Simulation summary

Within PET-MAD-S 1.6 (machine-learned potential), the (11-20) surface of MgYAu2Zn2 (P-3m1) (4.4 Å film) is found to have a surface energy of 1.2 J/m2.
Within HSE06, the (100) facet of Zr4RhGe (No. 97) (13.1 Å thick) (remark: doubtful: it includes the strain energy of another functional's geometry) is found to have a surface energy of 2.1 J/m2.
The (11-20) facet of ε-indium sulfide (13.1 Å thick) was studied in PBEsol+D3(BJ), where its surface energy equals 0.9 J/m2.
The (101) facet of CaNi2Cu4 (No. 139) (7.6 Å thick) was studied in r²SCAN+rVV10, where its surface energy equals 2.0 J/m2.
Within r²SCAN+SOC, the (100) facet of Ti3SnC (No. 127) (11.8 Å thick) is found to have a surface energy of 2.1 J/m2.
The (110) facet of Pb3Sn2SeTe4 (No. 139) (6.3 Å thick) was studied in MACE-MPA-0 (machine-learned potential), where its surface energy equals 0.1 J/m2.
The (111) facet of Cs2PoAt6 (No. 225) (20.7 Å thick) was studied in PET-MAD-S 1.6 (machine-learned potential), where its surface energy equals 0.1 J/m2.
The (110) facet of Ca3CuN2O (No. 123) (4.9 Å thick) was studied in PBEsol, where its surface energy equals 0.7 J/m2.